Simulation summary

When ZnCo2O4 (space group Fd-3m) is calculated with r2SCAN+D4 (remark: without LO-TO splitting), the top optical phonon is 730 cm⁻¹. Experiment gives ZnCo2O4 (spinel, Fd-3m) a highest zone-centre phonon of 686.31 cm⁻¹ (A1g, Raman-active modes only, cation-disordered electrodeposited film). When wadeite-type potassium tetrasilicate is calculated with PBE, the energy of formation is -2.60 eV per atom. In the lab, K2Si4O9 (phase not stated) shows a formation enthalpy of -4315.8 kJ/mol (298 K). We ran BLYP on iron oxychloride (space group #59) (remark: it relaxed far from the starting structure) and found that its lattice constant a is 3.450 Å, its lattice constant b is 3.702 Å and its lattice constant c is 12.314 Å. In the lab, it shows a = 3.79 Å (on the paper's own axes). When Pb2VO2(SeO3)2Cl (space group #4) is calculated with B3LYP, the energy of formation is -1.41 eV per atom.